MACE-MPA-0 (machine-learned potential) gives LaMg2O6Ta (#148) ((0001) in-plane biaxial strain of +1%) an E_strain of 2.618 meV/atom and an avg. in-plane stress (+ = tension) of 3.140 GPa.
LDA gives a two-dimensional crystal of HfSeTe a mean density of states in a window of roughly ±0.2 eV centred on EF of 0.201 states/eV per atom.
r2SCAN gives ordered Sn0.5Ge0.5 (#44) (+1.2% [010] uniaxial strain) a longest Sn bond length in the first coordination shell of 2.789 angstrom and a mean transverse normal strain of -0.279 %.
WC predicts that HgMg3S3Se (#156) has a V/N of 25 Å^3/atom.
PET-OMat-S (machine-learned potential) gives ordered Si0.5Ge0.5 (#156) (under uniaxial strain of +1.5% in the [0001] direction, other dimensions fixed) an E_strain of 2.520 meV/atom and an axial stress under uniaxial loading (tensile positive) of 2.397 GPa.
LDA gives Cu2Te (#225) (remark: doubtful) a mean density of states in a window of roughly ±0.2 eV centred on EF of 0.065 states/eV per atom.
PBE gives GeMnS2 (#12) ((001) in-plane biaxial strain of -0.5%) an a-axis length of 6.442 angstrom, a b of 3.717 angstrom, a cell length c of 6.556 angstrom, a theoretical density of 4.299 g/cm^3, a mean nearest-neighbor separation of 2.611 angstrom and a shortest Ge nearest-neighbour distance of 2.709 angstrom.
PBEsol predicts that Mg3CdZn4O8 (Pm) (-2% uniaxial strain along [001]) has a calculated minimum direct band gap of 0.866 eV.
r2SCAN+D3(BJ) predicts that a two-dimensional crystal of Bi2InSbSe6 has a calculated energy gap of 1.1 eV.
PBEsol gives GeSiTiZr (#6) a mean density of states in a window of roughly ±0.2 eV centred on EF of 0.270 states/eV per atom.
PET-OMAD-S (machine-learned potential) predicts that ScAs (Fm-3m) (on the lattice of ScSb) has a polycrystalline longitudinal elastic wave velocity vl of 4.393 km s⁻¹, a vt (polycrystal) of 2.775 km s⁻¹ and a Debye temperature (elastic) of 313.3 K.
PET-MAD-S 1.6 (machine-learned potential) predicts that GaIn2P3 (Cmcm) has a lowest optical-branch frequency at the BZ center (negative for an imaginary mode) of -250.0 cm-1.